Simulation summary

Ga5AlP3As3 (No. 156) was studied in PET-OMAD-S (machine-learned potential), where its elastic constant C44 equals 35.45 GPa, its Poisson's ratio (Hill average) equals 0.263, its Vickers hardness (empirical estimate) equals 6.100 GPa, its longitudinal speed of sound in a polycrystal equals 5.299 km/s, its transverse speed of sound in a polycrystal equals 3.004 km/s and its elastic Debye temperature equals 358.0 K.
CdAl4Sb4Te (No. 160) was studied in DFT (r2SCAN), where its hole mass (harmonic mean over directions) equals 0.226 m_e.
Within MACE-MPA-0 (machine-learned potential), Cr4Ru (No. 87) (remark: without LO-TO splitting) is found to have a highest zone-center phonon frequency of 249 cm⁻¹.
CaMnO2 (No. 123) was studied in optB88-vdW (remark: not the ground state), where its density of states within about 0.2 eV of the Fermi level equals 0.334 states/eV per atom, its mean Fermi velocity equals 2.805 10⁵ m/s, its spin polarisation near the Fermi level equals -43.40 % and its largest spin moment on one atom equals 3.129 μB.
Within DFT (r2SCAN), Sc2InB2N5 (P-1) is found to have a formation energy of -1.0 eV per atom.
Within hybrid DFT (HSE06), Mg2CrTaN4 (No. 10) is found to have a lattice constant a of 5.198 Å, a lattice constant b of 3.047 Å, a lattice constant c of 5.309 Å, a density of 7.042 g/cm³, a mean distance to the nearest neighbour of 2.111 Å and a β of the conventional cell of 108.8 °.
Within HISS, In6GaSb7 (No. 146) is found to have a volume of 33 Å³ per atom.
ZrCoZn5 (No. 123) was studied in DFT-PBEsol, where its formation energy equals -0.1 eV per atom.
VHfS2Se2 (C2/m) was studied in r²SCAN+rVV10, where its formation energy equals -1.3 eV per atom.
Ta3Mo5 (No. 44) (at a pressure of 8 GPa) was studied in DFT (r2SCAN), where its theoretical band gap equals 0.0 eV.
Mg5Zr4 (No. 139) ((110) in-plane biaxial strain of -2%) was studied in EAM (force field), where its volume equals 22 Å³ per atom.
MnFe2MgN (P4/mmm) was studied in DFT (r2SCAN) (remark: doubtful: it relaxed to a cell whose proportions differ from the given one's by over 8%; without LO-TO splitting), where its highest zone-center phonon frequency equals 655 cm⁻¹.
Within PET-OMat-S (machine-learned potential), V2Pd3Zn (No. 123) is found to have a lowest optical phonon at the zone centre (negative if imaginary) of 78.84 cm⁻¹.
Within M08-SO, InGaPAs (No. 25) ((001) in-plane biaxial strain of -0.8%) is found to have a theoretical smallest direct gap of 2.748 eV.
Within SOGGA, SnGe12Si (No. 160) (remark: doubtful: it includes the strain energy of another functional's geometry) is found to have a formation energy of 0.0 eV per atom.
TlPbI3 (Pnma) was studied in DFT (r2SCAN) (remark: doubtful), where its hole mass (harmonic mean over directions) equals 0.870 m_e.
Within hybrid DFT (HSE06), VAu3 (No. 221) (parallel spins) is found to have a theoretical band gap of 0.0 eV.
Within SevenNet-l3i5 (machine-learned potential), Mn2Hg2STe3 (No. 160) (remark: not the ground state) is found to have a lowest optical phonon at the zone centre (negative if imaginary) of 19.83 cm⁻¹.
Within PET-OMat-S (machine-learned potential), V6NiP (No. 143) is found to have a shear modulus (Hill average) of 96.37 GPa, a Young's modulus (Hill average) of 246.6 GPa, a highest zone-centre vibration of the computed cell of 327.7 cm⁻¹, an energy relative to the Pm-3 order of 5.456 meV/atom, a Poisson's ratio (Hill average) of 0.280 and a longitudinal speed of sound in a polycrystal of 6.940 km/s.
ordered Ga0.5Al0.5N (No. 12) was studied in DFT (r2SCAN), where its bulk modulus equals 158 GPa.
Within DFT-PBEsol, Ag2CoAl3 (No. 123) is found to have a net magnetic moment of 0.1 μB per atom.
Within rVV10, CCl3F3Ge (No. 12) is found to have a theoretical band gap of 4.1 eV.
Within DFT (r2SCAN), Ca2CdPSb (No. 36) (uniaxial [100] strain of -1%) is found to have a volume of 27 Å³ per atom.
Within DFT-PBEsol, Ca2MgPt4Ge3 (No. 115) ((110) in-plane biaxial strain of -3%) (remark: doubtful) is found to have an energy relative to the unstrained cell of 2.086 meV/atom.
NaBaLaBr6 (No. 143) ((0001)-plane biaxial strain: +1%, cell clamped out of plane) was studied in hybrid DFT (HSE06) (remark: doubtful: the differences between the cells may be largely numerical noise or rounding), where its mean electron effective mass equals 1.28 electron masses.
InGaSSe (No. 160) ((0001) in-plane biaxial strain of +1.6%) was studied in HSE06+D3, where its strain normal to the (0001) plane equals -0.835 %.
Ti3Si3CN5 (No. 156) was studied in DFT (r2SCAN), where its volume equals 10 Å³ per atom.
Within SOGGA, Ti4IrNi3 (No. 166) is found to have a volume of 13 Å³ per atom.
RuZr5N5 (No. 12) (uniaxial [100] strain of -1.5%) was studied in DFT-PBEsol, where its volume equals 12 Å³ per atom.
Within SG4, NbGaO2 (R-3m) is found to have a density of states within about 0.2 eV of the Fermi level of 0.354 states/eV per atom and a mean Fermi velocity of 5.553 10⁵ m/s.
Within PBEsol+SOC, Ti2NiF9 (P-3m1) is found to have a theoretical band gap of 0.0 eV.
Lu2Ge2O5 (No. 164) was studied in SCAN0, where its onset of strong absorption (10 per μm) equals 2.756 eV, its reflectance at 589 nm equals 20.06 %, its refractive index at 589 nm equals 2.622, its extinction coefficient at 589 nm equals 0.000, its refractive index at 193 nm equals 2.966 and its extinction coefficient at 193 nm equals 1.341.